DFT results

[DFT-r2SCAN] Fe2 Ga5 In1 Sc8 [I4/mmm]: formation energy = -0.48 eV/atom